Task: estimate the MACE-MPA-0 (machine-learned potential) result for Mn2CoNi9 (P4/mmm) (remark: without LO-TO splitting).
Answer: highest optical phonon frequency at Γ 263 cm-1

Q: What does QSGW give for S (C2/m) (under 4 GPa)?
A: The calculated direct band gap is 1.847 eV.